Simulation summary

PdGa₇ (space group Fm3̄m, cubic) by optB86b-vdW -> D(E) averaged from about 0.2 eV below to about 0.2 eV above EF 0.426 states/eV per atom
CaAgAs (space group I4/mmm, tetragonal), at the lattice parameters of CaLiAs by HSE -> D(E) averaged from about 0.2 eV below to about 0.2 eV above EF 0.245 states/eV per atom